Within HSE06 with spin–orbit coupling, the InxAl1−xP (x = 0.5)–ZnSe heterointerface grown on Ge(110) (remark: this method failed a lab check: barrier for electrons) is found to have a ΔEc (ZnSe relative to In0.5Al0.5P) of -0.104 eV.
Within HSE06 with spin–orbit coupling, the Hg0.6875Cd0.0625Mg0.25S0.6875Te0.3125–ZnSe1−xTex (x = 0.8125) heterointerface grown on ZnTe(110) is found to have a ΔEc (ZnSe0.1875Te0.8125 relative to Hg0.6875Cd0.0625Mg0.25S0.6875Te0.3125) of 1.35 eV, a ΔEv (Hg0.6875Cd0.0625Mg0.25S0.6875Te0.3125 relative to ZnSe0.1875Te0.8125) of -0.343 eV, a calculated bandgap of Hg0.6875Cd0.0625Mg0.25S0.6875Te0.3125 of 0.714 eV and a calculated bandgap of ZnSe0.1875Te0.8125 of 1.72 eV.